First-principles data

hexagonal LiI (#186); r2SCAN+rVV10; per-axis rms displacement of Li atoms from equilibrium at 0 K 0.103 Å; per-axis rms displacement of I atoms from equilibrium at 0 K 0.054 Å
vacancy-ordered double perovskite Cs2SnCl6, temp. 300 K; r2SCAN+rVV10; median mean free path (MFP) of heat-conducting phonons 11 nm; median vg of heat-carrying phonons 1.4 km/s; κ-weighted median phonon relaxation time 6.4 ps
tetragonal Zr2NiRuSb2 (#122), electrons in the conduction band; r2SCAN + spin-orbit coupling (remark: The undoped crystal's own electrons and holes change the coefficient by 10 μV/K or more up to 10¹⁸ per cm³ at 600 K and up to 10¹⁹ at 900 K, and the second set's often at heavier doping and lower temperature too. Those values hang on the gap, and on giving electrons and holes the same relaxation time. HSE06 gives these bands a gap of 0.83 eV); thermopower at 300 K for a doping level of 1e+18 cm⁻³ -520 μV K⁻¹; thermopower at 300 K for a doping level of 1e+19 cm⁻³ -323 μV K⁻¹; thermopower at 300 K for a doping level of 1e+20 cm⁻³ -145 μV K⁻¹; thermopower at 300 K for a doping level of 1e+21 cm⁻³ -40 μV K⁻¹
orthorhombic Li4Ba3As4 (#71); HSE06 hybrid DFT; electronic dielectric constant 8.41; index of refraction 2.90; linear birefringence 0.067; R (below Eg) 0.237; electronic contribution to the polarizability 45.5 Å³ per formula unit
gamma-CaSO4 (#181), hole carriers; r2SCAN + spin-orbit coupling; thermopower at 300 K for a doping level of 1e+18 cm⁻³ 670 μV K⁻¹; thermopower at 300 K for a doping level of 1e+19 cm⁻³ 472 μV K⁻¹; thermopower at 300 K for a doping level of 1e+20 cm⁻³ 278 μV K⁻¹; thermopower at 300 K for a doping level of 1e+21 cm⁻³ 112 μV K⁻¹
tetragonal La5AgSe8 (#82), electrons in the conduction band; HSE06 + spin-orbit coupling; thermopower at 300 K for a doping level of 1e+18 cm⁻³ -438 μV K⁻¹; thermopower at 300 K for a doping level of 1e+19 cm⁻³ -246 μV K⁻¹; thermopower at 300 K for a doping level of 1e+20 cm⁻³ -89 μV K⁻¹; thermopower at 300 K for a doping level of 1e+21 cm⁻³ -47 μV K⁻¹
monoclinic AgGaTeSe (#9), hole carriers; HSE06 + spin-orbit coupling; thermopower at 300 K for a doping level of 1e+18 cm⁻³ 376 μV K⁻¹; thermopower at 300 K for a doping level of 1e+19 cm⁻³ 198 μV K⁻¹; thermopower at 300 K for a doping level of 1e+20 cm⁻³ 95 μV K⁻¹; thermopower at 300 K for a doping level of 1e+21 cm⁻³ 45 μV K⁻¹
KMo3Se3 (P63/m); r2SCAN + spin-orbit coupling (remark: The undoped crystal's own electrons and holes change the coefficient by 10 μV/K or more up to 10²⁰ per cm³ at 300 K, up to 10²⁰ at 600 K and up to 10²⁰ at 900 K, and the second set's often at heavier doping and lower temperature too. Those values, of which some even have their sign reversed, hang on the overlap, and on giving electrons and holes the same relaxation time. r2SCAN can close a real gap. HSE06 gives these bands no gap); σa/τ (undoped, 300 K) 0.038 ×10¹⁸ per Ω m s; σa/τ (undoped, 600 K) 0.044 ×10¹⁸ per Ω m s; σa/τ (undoped, 900 K) 0.076 ×10¹⁸ per Ω m s; undoped electrical conductivity over relaxation time along the c axis at 300 K 170 ×10¹⁸ per Ω m s; undoped electrical conductivity over relaxation time along the c axis at 600 K 200 ×10¹⁸ per Ω m s; undoped electrical conductivity over relaxation time along the c axis at 900 K 200 ×10¹⁸ per Ω m s
monoclinic Ba3P3N7 (#13); r2SCAN meta-GGA; per-axis rms displacement of Ba atoms from equilibrium at 0 K 0.036 Å; per-axis rms displacement of P atoms from equilibrium at 0 K 0.038 Å; per-axis rms displacement of N atoms from equilibrium at 0 K 0.054 Å
tetragonal CaNi2P2 (#139); r2SCAN meta-GGA; electron-phonon resistivity at 300 K 14 uOhm cm
Sr2B2O5 (P-1); r2SCAN meta-GGA; highest polar LO phonon frequency 1479 cm⁻¹
YMgCuP2 (P3m1); r2SCAN meta-GGA; effective e33 along the optimum direction 2.64 C/m2; maximum longitudinal piezoelectric coefficient d33* 40.8 pC/N; maximum shear piezoelectric response d_shear 41.6 pC/N; hydrostatic charge coefficient dh (absolute value) 22.0 pC/N; effective g33 along the optimum direction 127 mV m/N; highest thickness coupling coefficient k_t² 27.8 %